Simulation summary

[HSE06] dangling bond on a silicon atom with two Si and one O nearest neighbors, in the vicinity of the interface of the Si(001)/SiO2/HfO2 stack, 0.6 Å into the Si from interface 1, the upper (001) face of Si against SiO2, total charge +1, reaction: Si-H + H on an anion → bare Si + H2 (remark: one path at one site in one model; this method missed its lab check): E(initial) w.r.t. isolated neutral DB + gas-phase H2 + hole at E_VBM(Si) = -0.43 eV, energy of the transition state with respect to a lone neutral dangling bond, a free H2 molecule and a hole at the Si VBM = -0.15 eV, energy of the final state with respect to the bare neutral dangling bond, a free H2 molecule and a hole at the silicon valence band maximum = -0.34 eV